Simulation summary

Formula	System	Theory	Remark	Activation energy of the reverse reaction, measured from the adsorbed products [eV]
OH-covered SiO2 (0001) surface (α-quartz model) with 9.7 silanediol-type hydroxyls per nm², counted as OH	etch step (*O)SiF3 + HF(g) + HF(g) → *OH + HF(g) + SiF4(g) (HF breaking the last Si-O back bond, with a second HF as the proton's relay; once the site has reacted with 1 HF), surface area of 1.44 nm² per cell	RPBE//r2SCAN+rVV10	r2SCAN+rVV10 missed its lab check on barriers; a higher saddle may lie on the way; other bonds change too; the saddle covers only a later part of the step; the saddle covers only part of the step	0.95